Task: estimate the DFT-HSE06 result for a complex of a N vacancy and a Si atom occupying a B lattice site in hexagonal BN (at the measured lattice, charge +1, spin 1/2, about C2 symmetry, nucleus: N with 3 B at 1.41 to 1.45 Å, 1.41 Å from the atom with the most spin, mean of 2 alike).
Answer: isotropic ¹⁴N hyperfine coupling a 13.5 MHz, axial ¹⁴N hyperfine coupling b (A∥ = a + 2b) 2.45 MHz, quadrupole coupling eQVzz/h of ¹⁴N -0.30 MHz, field-gradient asymmetry η 0.10, net spin on the atom (in its Voronoi cell) 0.030 electrons and net s spin on the atom (in its PAW sphere) 0.004 electrons

Task: estimate the DFT (LDA) result for perovskite SrTiO3 with 2 Nd for Sr and 2 Al for Ti in 8 formula units (one quasi-random cell, stress-free) (remark: not checked against measurements).
Answer: energy relative to 0.75 perovskite SrTiO3 + 0.25 perovskite NdAlO3 48.7 meV per formula unit

Task: estimate the r²SCAN on HSE06 geometries result for Al on Si's site next to B on Si's site in Si2N2O [Cmc21] (charge 0, spin 1, about C1 symmetry, nucleus: Al with 1 O at 1.70 Å and 3 N at 1.81 to 1.93 Å, part of the defect, 1.93 Å from the atom with the most spin) (remark: the isotropic part lacks core polarization).
Answer: isotropic ²⁷Al hyperfine coupling a -13.2 MHz and axial ²⁷Al hyperfine coupling b (A∥ = a + 2b) 0.26 MHz

Q: What does PBEsol + Kubo-Greenwood give for randomly placed Sb atoms on Ir sites in Ir [Fm-3m, #225] (12.0 per 100 lattice sites, atoms at rest, averaged over directions)?
A: The residual resistivity is 57.7 μΩ cm and the residual resistivity per defect concentration is 4.8 μΩ cm per % of sites.